We ran optB88-vdW//rev-vdW-DF2 on the elementary step MoO2Cl2* + Zn* ⟶ MoO2Cl* + ZnCl* on Zn-precovered Mo(110) at 14.3 Zn per nm² (A = 1.12 nm²) (remark: the same calculation in rev-vdW-DF2 missed its lab check on clean surfaces' barriers; the barrier may be too low, as DFT didn't follow the whole path; DFT didn't follow the whole path) and found that its activation energy relative to the separately adsorbed reactants is 0.08 eV.
When the reaction Ru(PhEt)(chd)* + O* → Ru(cyclo[C(CHCH3)CHCHCHCHCH])(chd)* + OH* on Ru(0001) precovered with 7.5 O per nm² (1.59 nm² cell, PhEt: ethylbenzene, chd: 1,3-cyclohexadiene) is calculated with RPBE//rev-vdW-DF2, the activation energy relative to the separately adsorbed reactants is 0.56 eV.